Calculated properties

formula; symmetry; system; method; remark; result
PtNi5; P4/mmm; at the lattice parameters of CoNi5; r²SCAN; -; "⟨dNN⟩ 2.413 Å; average distance from the Pt site to its 12 nearest neighbors 2.547 Å"
WPd3; I4/mmm; +1% uniaxial strain along [110]; r²SCAN; -; "D(E) averaged from about 0.2 eV below to about 0.2 eV above EF 0.628 states/eV per atom; mean Fermi speed 4.129 10⁵ m/s; total energy per atom referenced to zero strain 1.317 meV per atom; uniaxial tensile stress (negative in compression) 2.742 GPa"
TiTa2Si2; P4/mbm; -; GGA-PBEsol; without LO-TO splitting; top zone-centre optical mode 497 1/cm
Nb2CrMn; Fm-3m; +1% [001] uniaxial strain; HISS; -; V/N 14.4 Å^3/atom
Na6S2Se; I4/mmm; -; r²SCAN; without LO-TO splitting; top zone-centre optical mode 265 1/cm
NaGeAs; R3m; -; N12; without LO-TO splitting; top zone-centre optical mode 270 1/cm
Rh2Sn3Pb; Fmm2; at p = 12 GPa; WC; -; calculated E_gap 0.00 eV
HfTiV4; F-43m; -; r²SCAN+D3(BJ)-ATM; -; D(E) averaged from about 0.2 eV below to about 0.2 eV above EF 2.413 states/eV per atom